Calculated properties

crystal  symmetry  functional  result
Y$_{4}$Fe$_{7}$Ge$_{6}$  Im$\bar{3}$m  DFT (r2SCAN)  EFG V$_{zz}$ (Y) 8.73 ×10²¹ V/m²; η$_{Q}$(Y) 0.00; EFG V$_{zz}$ (Ge) 10.4 ×10²¹ V/m²; η$_{Q}$(Ge) 0.06; unsigned quadrupole coupling constant (QCC) of Ge 49.3 MHz; highest ν$_{NQR}$(Ge) 8.22 MHz
Cs$_{3}$Hg$_{2}$Cl$_{2}$F$_{5}$  I4/mmm  r2SCAN+rVV10  EFG V$_{zz}$ (Cl) 14.1 ×10²¹ V/m²; η$_{Q}$(Cl) 0.00; unsigned quadrupole coupling constant (QCC) of Cl 27.9 MHz; highest ν$_{NQR}$(Cl) 13.9 MHz
La$_{2}$NiSnO$_{6}$  P2$_{1}$/c  r2SCAN+U  EFG V$_{zz}$ (La) -12.4 ×10²¹ V/m²; η$_{Q}$(La) 0.22; unsigned quadrupole coupling constant (QCC) of La 61.9 MHz; highest ν$_{NQR}$(La) 13.2 MHz; EFG V$_{zz}$ (Ni) -0.173 ×10²¹ V/m²; η$_{Q}$(Ni) 0.66
Sc$_{4}$Ru$_{2}$RhGa  R$\bar{3}$m  DFT (r2SCAN)  EFG V$_{zz}$ (Ga) -0.57 ×10²¹ V/m²; η$_{Q}$(Ga) 0.00; unsigned quadrupole coupling constant (QCC) of Ga 2.37 MHz; highest ν$_{NQR}$(Ga) 1.19 MHz
AgSnF$_{5}$  C2/c  DFT (r2SCAN)  EFG V$_{zz}$ (Ag) 5.31 ×10²¹ V/m²; η$_{Q}$(Ag) 0.67; EFG V$_{zz}$ (Sn) 19.4 ×10²¹ V/m²; η$_{Q}$(Sn) 0.16
YBO$_{2}$Se  Cmc2$_{1}$  DFT (r2SCAN)  EFG V$_{zz}$ (Y) -5.67 ×10²¹ V/m²; η$_{Q}$(Y) 0.21; EFG V$_{zz}$ (B) 2.51 ×10²¹ V/m²; η$_{Q}$(B) 0.54; unsigned quadrupole coupling constant (QCC) of B 2.47 MHz; highest ν$_{NQR}$(B) 1.29 MHz
V5WMo4  P4/mmm  DFT (r2SCAN)  EFG V$_{zz}$ (W) 2.04 ×10²¹ V/m²; η$_{Q}$(W) 0.00
CsLuZnTe2Se  Cmcm  r2SCAN+rVV10  EFG V$_{zz}$ (Cs) 6.43 ×10²¹ V/m²; η$_{Q}$(Cs) 0.05; unsigned quadrupole coupling constant (QCC) of Cs 0.533 MHz; highest ν$_{NQR}$(Cs) 0.114 MHz; EFG V$_{zz}$ (Lu) 7.19 ×10²¹ V/m²; η$_{Q}$(Lu) 0.49